DFT results

fluorinated (0001)-oriented alpha-phase Al₂O₃, fluorine areal density 15.3×10¹⁴ cm⁻², reaction Al* + 3 F* + NH3(g) → Al vacancy + AlF3(NH3)(g) at a top Al atom (originally bonded to 3 O and 3 F), lateral cell area of 1.37 nm² by ωB97M-V//r²SCAN+rVV10 (remark: not checked against measurements) -> overall ΔE per removed atom 2.87 eV
rutile-type TiO₂, unstressed P42/mnm structure by r²SCAN+rVV10 (remark: not checked against measurements) -> length of the shortest cell axis 2.951 Å, second-longest lattice constant 4.584 Å, max(a, b, c) 4.584 Å, V per formula unit 31.00 Å^3, maximum displacement d_max from ideal sites 0.00 Å
monoclinic P21/c Hf₀.₅Zr₀.₅O₂ with 3.12% cation-site Mg doping and 1.56% of O sites vacant for charge compensation, epitaxially strained to the (001) plane of the polar phase at +2% biaxial strain, in its own lowest-energy orientation, single Zr₁₆Hf₁₅MgO₆₃ SQS by DFT-PBEsol (remark: not checked against measurements) -> energy difference from the polar Pca2_1 film, E − E_film(Pca2_1) -85.1 meV per formula unit
copper (Cu) (Fm3̄m), cleavage along a (111) plane doped with As at Cu sites, arsenic sheet concentration 4.52/nm², equivalent to 1 in every 4 primitive planar cells, neutral supercell, split at an interlayer distance of 2.06 Å by PBEsol on rescaled r²SCAN geometries (remark: not checked against measurements) -> relaxed W_sep (total for the two surfaces) 2.45 J m⁻²
TiN(111), with a full layer of O in the places of the next N, and H on one O in three, MoCl5 adsorbed, 0.93 nm² cell by transition-state theory on rev-vdW-DF2//r²SCAN+rVV10 (remark: not checked against measurements; includes a rearrangement of the surface) -> kB T² d ln k_des/dT for molecular desorption at 250 °C 1.54 eV, log10 of the molecular desorption rate constant in s⁻¹ at 150 °C -0.5, log10 of the molecular desorption rate constant in s⁻¹ at 250 °C 3.0, log10 of the molecular desorption rate constant in s⁻¹ at 350 °C 5.4, log10 of the molecular desorption rate constant in s⁻¹ at 450 °C 7.1
aluminum nitride (AlN) (P6₃mc), carbon on a nitrogen site at an I2-type (0001) stacking fault, charge state -1 by PBEsol on r²SCAN geometries (remark: not checked against measurements) -> dopant segregation energy at the site closest to the fault plane, taken from the side of the polar fault with the lower dopant energy, negative values meaning segregation is favored 0.294 eV, minimum segregation energy over sites near the planar fault, for the side of the polar fault on which the defect has the lower energy, negative if bound to the fault 0.010 eV
amorphous In-Zn mixed oxide with a molar In-to-Zn ratio of 5:1, In atom (bonded to 6 O; 3.91 Å from the defect) at interstitial H (charge -1; as a hydroxyl; nearest metals In at 2.6 Å, In at 2.7 Å, In at 2.8 Å, In at 2.9 Å and In at 2.9 Å) by LAK on r²SCAN geometries (remark: such values missed their lab check, which had only other elements; a learned potential made the glass; it may ionize in a larger cell; metals trap two of the electrons, and in HSE06 such forms are almost never as stable as charge +1; includes a lasting rearrangement of the glass) -> ¹¹⁵In C_Q 331 MHz
second intermediate in the aqueous cleavage of the Si-O bond of SiF3-OGe(OH)3 (a cluster model of SiGe's oxide) by OH⁻, 3 further explicit waters, etchant at 1 mol/L, associative path; at this point: adduct by B3LYP-D4/C-PCM -> Si–O(leaving group) distance 1.751 Å